* aqueous species Hg(C3H4N2)(OH)(H2O)⁺, T-shaped, singlet, ligand bound by 1 ring N, protonated at ring N; ligand, in any protonation state: pyrazole: ωB97M-V/SMD//B3LYP-D4 with no outer waters Hg–N(ring) WBI 0.37, Hg–OH Wiberg bond index 0.48
* aqueous [Hg(C2H3N3)(H2O)5]²⁺, octahedral, singlet, ligand bound by 1 ring N, protonated at ring N; ligand, in any protonation state: 1,2,4-triazole: ωB97M-V/SMD//B3LYP-D4 with no outer waters Hg–N(ring) WBI 0.30, Hg–O_w Wiberg bond index (min) 0.06, largest Hg–water Wiberg bond order 0.17